Simulation summary

## Tm2O2S [P-3m1]
DFT (r2SCAN) results
remark: 4f moments left out
total magnetic moment per atom: 0.00 μB per atom

## Li3Al2 [R-3m]
r²SCAN+rVV10 results
total magnetic moment per atom: 0.00 μB per atom

## Ga2NbS2 [R3m]
DFT-LDA results
total magnetic moment per atom: 0.00 μB per atom

## Na3SBr [R3c]
DFT (PBEsol) results
total magnetic moment per atom: 0.00 μB per atom

## Mg2Pt [P4/mmm]
DFT (r2SCAN) results
total magnetic moment per atom: 0.00 μB per atom

## rosiaite-type CaSb2O6
hybrid DFT (HSE06) results
total magnetic moment per atom: 0.00 μB per atom

## CuScOS [P4/nmm]
DFT (PBEsol) results
total magnetic moment per atom: 0.00 μB per atom

## ordered K0.5Na0.5Cl [R-3m]
r²SCAN+rVV10 results
total magnetic moment per atom: 0.00 μB per atom

## Li3BaCu2Si2 [R-3m]
DFT (r2SCAN) results
total magnetic moment per atom: 0.00 μB per atom

## ZrCrB4 [Cmmm]
DFT (PBEsol) results
total magnetic moment per atom: 0.00 μB per atom

## CaLuRh4 [F-43m]
DFT (PBEsol) results
total magnetic moment per atom: 0.00 μB per atom

## LaAl3Br12 [P3_121]
r²SCAN+rVV10 results
total magnetic moment per atom: 0.00 μB per atom